DFT results

At the r²SCAN+rVV10 level, Rb<sub>2</sub>CuMgCl<sub>5</sub> [Cmc2<sub>1</sub>, no. 36] shows an electrons per atom (filled shells, Rb 4p) of 6.0, a band centre from the valence band top (filled shells, Rb 4p) of -11.02 eV, an electrons per atom (filled shells, Cu 3d) of 9.9, a band centre from the valence band top (filled shells, Cu 3d) of -0.80 eV, an electrons per atom (filled shells, Cl 3p) of 5.7 and a band centre from the valence band top (filled shells, Cl 3p) of -4.07 eV. At the r²SCAN level, NaBi<sub>3</sub>O<sub>2</sub>(AsO<sub>4</sub>)<sub>2</sub> [P1, no. 1] shows an electrons per atom (filled shells, Bi 6s) of 1.8, a band centre from the valence band top (filled shells, Bi 6s) of -8.03 eV, an electrons per atom (filled shells, Bi 6p) of 1.3, a band centre from the valence band top (filled shells, Bi 6p) of -3.59 eV, an electrons per atom (filled shells, As 4s) of 0.5 and a band centre from the valence band top (filled shells, As 4s) of -8.44 eV. At the r²SCAN level, Sc<sub>3</sub>Pt<sub>12</sub>Al [P4/mmm, no. 123] shows an electrons per atom (filled shells, Sc 3d) of 1.9, a band centre from the Fermi level (filled shells, Sc 3d) of -3.11 eV, an electrons per atom (filled shells, Pt 5d) of 9.0, a band centre from the Fermi level (filled shells, Pt 5d) of -3.45 eV, an electrons per atom (filled shells, Al 3p) of 2.1 and a band centre from the Fermi level (filled shells, Al 3p) of -4.98 eV. At the r²SCAN level, Sc2SnO [Pnma] shows an electrons per atom (filled shells, O 2p) of 4.9 and a band centre from the Fermi level (filled shells, O 2p) of -6.24 eV. At the r²SCAN level, LaAgAl [Imm2, no. 44] shows an electrons per atom (filled shells, La 5d) of 2.2, a band centre from the Fermi level (filled shells, La 5d) of -2.09 eV, an electrons per atom (filled shells, La 4f) of 0.2, a band centre from the Fermi level (filled shells, La 4f) of -1.48 eV, an electrons per atom (filled shells, Ag 4d) of 9.7 and a band centre from the Fermi level (filled shells, Ag 4d) of -5.24 eV. At the r²SCAN level, MgZrTeO<sub>6</sub> [P-31c, no. 163] shows an electrons per atom (filled shells, O 2p) of 5.0 and a band centre from the valence band top (filled shells, O 2p) of -2.17 eV. At the r²SCAN level, Sc<sub>3</sub>MgN [C2/m, no. 12] shows an electrons per atom (filled shells, Sc 3d) of 1.8, a band centre from the Fermi level (filled shells, Sc 3d) of -1.55 eV, an electrons per atom (filled shells, N 2p) of 4.2 and a band centre from the Fermi level (filled shells, N 2p) of -4.27 eV. According to r²SCAN, Rb<sub>3</sub>RuO<sub>3</sub> [Cmcm, no. 63] has an electrons per atom (filled shells, Rb 4p) of 5.9, a band centre from the valence band top (filled shells, Rb 4p) of -12.15 eV, an electrons per atom (filled shells, Ru 4d) of 6.3, a band centre from the valence band top (filled shells, Ru 4d) of -3.21 eV, an electrons per atom (filled shells, O 2p) of 5.0 and a band centre from the valence band top (filled shells, O 2p) of -4.29 eV. According to r²SCAN, LaCu<sub>2</sub>Si<sub>2</sub> [I4/mmm, no. 139] has an electrons per atom (filled shells, Si 3p) of 3.2 and a band centre from the Fermi level (filled shells, Si 3p) of -3.22 eV. At the r²SCAN level, Y<sub>4</sub>Ga<sub>2</sub>O<sub>9</sub> [P2<sub>1</sub>/c, no. 14] shows an electrons per atom (filled shells, O 2p) of 5.0 and a band centre from the valence band top (filled shells, O 2p) of -1.65 eV. According to r²SCAN, KBC<sub>3</sub>F<sub>5</sub> [P2<sub>1</sub>/c, no. 14] has an electrons per atom (filled shells, F 2p) of 5.4 and a band centre from the valence band top (filled shells, F 2p) of -5.01 eV. At the r²SCAN+rVV10 level, LaSn<sub>2</sub>Bi<sub>2</sub> [Cmcm, no. 63] shows an electrons per atom (filled shells, La 5d) of 2.2, an electrons per atom (filled shells, La 4f) of 0.2, a band centre from the Fermi level (filled shells, La 4f) of -1.24 eV, an electrons per atom (filled shells, Sn 5s) of 1.7, a band centre from the Fermi level (filled shells, Sn 5s) of -6.57 eV and an electrons per atom (filled shells, Sn 5p) of 2.3. According to r²SCAN, CeAu4Zn2 [I4/mmm, no. 139] has an electrons per atom (filled shells, Zn 3d) of 10 and a band centre from the Fermi level (filled shells, Zn 3d) of -7.66 eV. According to r²SCAN+rVV10, Ba<sub>2</sub>SnTe<sub>4</sub> [P2<sub>1</sub>/m, no. 11] has an electrons per atom (filled shells, Ba 5p) of 6.0, a band centre from the valence band top (filled shells, Ba 5p) of -13.45 eV, an electrons per atom (filled shells, Sn 5s) of 1.3, a band centre from the valence band top (filled shells, Sn 5s) of -8.18 eV, an electrons per atom (filled shells, Sn 5p) of 2.4 and an electrons per atom (filled shells, Te 5s) of 1.8. According to r²SCAN+rVV10, RbNaTlBi [R3m, no. 160] has an electrons per atom (filled shells, Rb 4p) of 6.0, a band centre from the valence band top (filled shells, Rb 4p) of -12.11 eV, an electrons per atom (filled shells, Tl 6s) of 1.8, a band centre from the valence band top (filled shells, Tl 6s) of -6.08 eV, an electrons per atom (filled shells, Tl 6p) of 1.7 and an electrons per atom (filled shells, Bi 6s) of 1.8. At the r²SCAN+rVV10 level, C<sub>14</sub>H<sub>10</sub>ClN<sub>3</sub>O<sub>3</sub>S [P-1, no. 2] shows an electrons per atom (filled shells, C 2p) of 2.7, a band centre from the valence band top (filled shells, C 2p) of -5.05 eV, an electrons per atom (filled shells, H 1s) of 0.6, a band centre from the valence band top (filled shells, H 1s) of -6.21 eV, an electrons per atom (filled shells, O 2p) of 4.4 and a band centre from the valence band top (filled shells, O 2p) of -3.70 eV.